[LAK] TiNbAl6 (space group Cmme), at 8 GPa: density of states within about 0.4 eV of the Fermi level = 0.267 states/eV per atom
[r2SCAN] Cr3CP (space group Cmcm, no. 63), spins ferromagnetic (remark: doubtful: it relaxed to a cell whose proportions differ from the given one's by over 8%): density of states within about 0.4 eV of the Fermi level = 0.706 states/eV per atom, spin polarisation near the Fermi level = 36.79 %, largest spin moment on one atom = 1.981 μB
[HSE06] Sn2Cr (space group Fddd, no. 70): density of states within about 0.4 eV of the Fermi level = 0.374 states/eV per atom
[r2SCAN] GaTaF3 (space group Pm-3m, no. 221) (remark: doubtful: a missing or small moment may come from starting with too little spin, or none): density of states within about 0.4 eV of the Fermi level = 1.064 states/eV per atom
[LDA] dhcp Co, spins ferromagnetic: density of states within about 0.4 eV of the Fermi level = 1.145 states/eV per atom, spin polarisation near the Fermi level = -39.28 %, largest spin moment on one atom = 1.602 μB [observed: Co (phase not stated): ordered moment = 1.71 μB (for Co, spin moment, 3d plus 4s, neutron diffraction)]
[r2SCAN] MoTa2W6Nb3 (space group Immm, no. 71), at 3 GPa: density of states within about 0.4 eV of the Fermi level = 0.562 states/eV per atom
[r2SCAN] Mo3WTa4 (space group Pmmm, no. 47): density of states within about 0.4 eV of the Fermi level = 0.765 states/eV per atom
[HSE06] Ni2CoRuSi8 (space group R-3m, no. 166), at 3 GPa: density of states within about 0.4 eV of the Fermi level = 0.203 states/eV per atom
[BEEF-vdW] SnAl3Fe2 (space group Fd-3m, no. 227): density of states within about 0.4 eV of the Fermi level = 0.762 states/eV per atom
[TASK] Zr4Si4Te2SeS (space group Imm2, no. 44): density of states within about 0.4 eV of the Fermi level = 0.139 states/eV per atom
[PBEsol] Pb4Mg3S7 (space group R-3m, no. 166), +0.75% shear strain between [1-100] and [0001]: density of states within about 0.4 eV of the Fermi level = 0.045 states/eV per atom, energy relative to the unstrained cell = 0.191 meV/atom, shear stress = 0.366 GPa
[PBEsol] Ni3FeBa2P8 (space group P-4m2, no. 115): density of states within about 0.4 eV of the Fermi level = 0.497 states/eV per atom, spin polarisation near the Fermi level = -5.29 %, largest spin moment on one atom = 0.630 μB
[HSE06] ReMoNb2Te8 (space group P3m1, no. 156): density of states within about 0.4 eV of the Fermi level = 0.240 states/eV per atom, spin polarisation near the Fermi level = -3.96 %, largest spin moment on one atom = 0.732 μB
[PBEsol] FeCoAl4O8 (space group F-43m) (remark: not the ground state): density of states within about 0.4 eV of the Fermi level = 0.382 states/eV per atom, spin polarisation near the Fermi level = -100 %, shear modulus (Hill average) = 85.17 GPa, Young's modulus (Hill average) = 224.3 GPa, elastic constant C11 = 270.9 GPa, elastic constant C12 = 170.3 GPa
[PBEsol] Zn4Ni2ScY5 (space group C2/m, no. 12), +1% biaxial strain in the (001) plane: density of states within about 0.4 eV of the Fermi level = 0.715 states/eV per atom, energy relative to the unstrained cell = 1.617 meV/atom, mean in-plane stress, positive in tension = 1.353 GPa
[PBEsol] BiSn4Ga2As (space group Aem2, no. 39), +3.6% biaxial strain in the (001) plane: density of states within about 0.4 eV of the Fermi level = 0.201 states/eV per atom, energy relative to the unstrained cell = 13.38 meV/atom, mean in-plane stress, positive in tension = 1.813 GPa
[vdW-DF3-opt2] Rh3RuZr2Hf2 (space group Pm, no. 6), Amm2 order with 40% unlike pairs: density of states within about 0.4 eV of the Fermi level = 0.487 states/eV per atom
[PBEsol] HfTi2Cu4Si4 (space group Imm2): density of states within about 0.4 eV of the Fermi level = 0.510 states/eV per atom
[PBEsol+SOC] Rh2LaSi2 (space group I4/mmm, no. 139): density of states within about 0.4 eV of the Fermi level = 0.528 states/eV per atom
[PBEsol] CuCo4Se8 (space group F-43m, no. 216), +1% biaxial strain in the (111) plane: density of states within about 0.4 eV of the Fermi level = 0.550 states/eV per atom, energy relative to the unstrained cell = 0.879 meV/atom, mean in-plane stress, positive in tension = 0.921 GPa
[r²SCAN-L] Nb2Y5O12 (space group C2/m, no. 12), +2% biaxial strain in the (001) plane: density of states within about 0.4 eV of the Fermi level = 0.094 states/eV per atom
[SOGGA] C6GeSi5 (space group P3m1, no. 156): density of states within about 0.4 eV of the Fermi level = 0.130 states/eV per atom
[BEEF-vdW] Pd4SrO8 (space group R-3m, no. 166), -1.5% biaxial strain in the (0001) plane (remark: doubtful: the average over energy may be far from the value at the Fermi level itself, and can even change the other way): density of states within about 0.4 eV of the Fermi level = 0.857 states/eV per atom
[SCAN] NbTa7C4 (space group Pm, no. 6): density of states within about 0.4 eV of the Fermi level = 0.244 states/eV per atom